Calculated properties

We ran MS2 on the CuInSSe(11-20) surface in P3m1, No. 156 (4.0 Å film) (remark: doubtful: it includes the strain energy of another functional's geometry) and found that its surface energy σ is 0.3 J/m^2.
We ran PBEsol on VRuNb2O8 in Immm (remark: doubtful) and found that its D_calc is 5.914 g/cm³, its avg. NN distance rNN is 1.973 Å, its cell parameter a is 5.903 Å, its cell length b is 6.637 Å, its unit-cell parameter c is 6.677 Å and its average distance from Ru to its 6 nearest neighbors is 2.017 Å.
When the HfSnS4(110) surface in Imma, No. 74 (7.7 Å film) is calculated with PBEsol, the avg. NN distance rNN is 2.439 Å, the slab thickness between the outermost nuclei is 5.893 Å and the closest atom–atom distance is 2.400 Å.
When HfSnS2Se2 in Pm, No. 6 is calculated with PBE+D3(BJ) (remark: doubtful), the isotropic shear modulus μ (Hill approximation) is 19.16 GPa, the Hill-averaged Young's modulus is 48.22 GPa and the νH is 0.259.
When a nanosheet of SbNbSe4 in P2/m, No. 10 (2 layers) is calculated with rVV10, the work function φ is 5.4 eV.
We ran MACE-MPA-0+D3(BJ) (machine-learned potential) on Ti on the In site (Ti_In) in alpha-CuInSe2 (1 in 8) and found that its ΔE_sub is -0.7 eV.
When the AuCoAs2(10-10) surface in P-3m1, No. 164 (10.0 Å film) is calculated with PBE, the avg. NN distance rNN is 2.424 Å, the slab thickness between the outermost nuclei is 8.497 Å and the closest atom–atom distance is 2.312 Å.
When the (110) surface of rock-salt YN in Fm-3m (5.2 Å film) is calculated with LDA (remark: doubtful: it includes the strain energy of another functional's geometry), the surface energy σ is 2.9 J/m^2.
When the PdNiGeSi(010) surface in Pmc2_1, No. 26 (5.9 Å film) is calculated with LDA, the work function φ is 4.6 eV.
When SnSi2Ge3 in Imm2, No. 44 is calculated with PET-MAD-S 1.6 (machine-learned potential), the E_f is 0.0 eV atom⁻¹.
When Mg2CdAs2 in P-4m2 is calculated with MACE-MPA-0 (machine-learned potential), the elastic constant C44 is 23.15 GPa.
When a film, in (100) orientation, of Pd2GaSb (about 7 Å thick (on the ordered crystal's own axes), with Bi for the outermost Sb) is calculated with PBEsol, the avg. NN distance rNN is 2.532 Å, the thickness t measured between outermost atomic centres is 6.339 Å and the nearest-neighbor distance between a substituted site and the rest of the film is 2.742 Å.
When CaMgSe2 in P4/mmm, No. 123 is calculated with PBE0@PBE, the calculated bandgap energy is 2.8 eV.
We ran PET-OMat-S (machine-learned potential) on a neutral vacancy on the Mg sublattice (V_Mg) in MgScAlO4 in R3m, No. 160 (under +0.5% of biaxial strain in the (0001) plane (on the ordered crystal's own axes), 28-atom cell, from the pure elements) and found that its defect formation enthalpy ΔHf is 8.5 eV.
When Pb on the Al site (Pb_Al) in MnAl2O4 in I4_1/amd, No. 141 (1 in 8) is calculated with PBE, the calculated largest spacing between adjacent energy levels near the Fermi level is 1.662 eV and the calculated E_LUMO − E_HOMO is 0.000 eV.
When a neutral vacancy on the Si sublattice (V_Si) (site 5 of 5) in SnSi5 in P3m1, No. 156 (24-atom cell, Sn-rich) is calculated with SCAN (remark: doubtful: it includes the strain energy of another functional's geometry), the defect formation enthalpy ΔHf is 3.7 eV.
We ran PBEsol on La4Hf2ZrO12 in R-3 and found that its E_f is -3.6 eV atom⁻¹.
We ran vdW-DF on the B2 TiCo(110) surface in Pm-3m, No. 221 (4.2 Å film) and found that its work function φ is 3.6 eV.
When SnSiC2 in P3m1, No. 156 is calculated with BLYP, the calculated largest spacing between adjacent energy levels near the Fermi level is 1.266 eV and the calculated E_LUMO − E_HOMO is 1.266 eV.
When Rb2MgZnF6 in P4/mmm, No. 123 is calculated with PBEsol, the cell parameter a is 4.083 Å, the unit-cell parameter c is 8.166 Å, the D_calc is 4.570 g/cm³, the avg. NN distance rNN is 2.203 Å and the average distance from Mg to its 6 nearest neighbors is 2.034 Å.
We ran PBE on the AgAl(11-20) surface in P-6m2, No. 187 (7.3 Å film) and found that its work function φ is 4.2 eV.
We ran PBE on the Fe2CoNi(010) surface in Cm, No. 8 (3.8 Å film) and found that its net magnetic moment μ is 2.1 μB/atom.
When In2Al2BAs5 in Cm, No. 8 is calculated with PBEsol, the average volume per atom is 23 Å^3/atom.
When a neutral vacancy on the Li sublattice (V_Li) in Li2Mn3NbO8 in C2/m, No. 12 (28-atom cell, from the pure elements) is calculated with PBE, the defect formation enthalpy ΔHf is 3.0 eV.
When the GeSi3(100) surface in P2/m, No. 10 (19.2 Å film, hydrogen-capped) is calculated with PBE, the film thickness t between the outermost non-hydrogen atom centers is 16.78 Å and the shortest distance between non-H atoms is 2.360 Å.
When Cd2MgZnSe4 in Pm, No. 6 is calculated with r2SCAN, the average electron effective mass is 0.14 mₑ.
We ran PBE on a neutral vacancy on the Rb sublattice (V_Rb) in RbMnSb in P4/nmm, No. 129 (under -1.5% of biaxial strain in the (001) plane (on the ordered crystal's own axes), 24-atom cell, from the pure elements) (remark: doubtful: it includes the strain energy of another functional's geometry) and found that its defect formation enthalpy ΔHf is 1.3 eV.
We ran LAK on a neutral As vacancy (next to 6 Ag and 3 Ca) in CaAgAs in P31m (27-atom cell) (remark: doubtful) and found that its total spin magnetic moment of the cell is 0.111 Bohr magnetons and its highest spin moment of any atom is 0.003 Bohr magnetons.
When the (010) surface of beta-ZrSi in Cmcm (4.9 Å film) is calculated with PBEsol, the D(E) averaged from about 0.2 eV below to about 0.2 eV above EF is 0.508 states/eV per atom.
When the (100) surface of InGaSb2 in Pmn21 (8.9 Å film) is calculated with PBEsol, the valence band maximum below the vacuum level is 4.6 eV.
When Si4C2SnGe in Pm, No. 6 is calculated with MACE-MPA-0 (machine-learned potential), the bulk modulus B is 98 GPa.
We ran WC on neutral O at an interstitial site (O_i) in BaCd2CSe in P3m1, No. 156 (under -1% of biaxial strain in the (0001) plane (on the ordered crystal's own axes), 30-atom cell, from the pure elements) (remark: doubtful: it includes the strain energy of another functional's geometry) and found that its defect formation enthalpy ΔHf is -3.1 eV.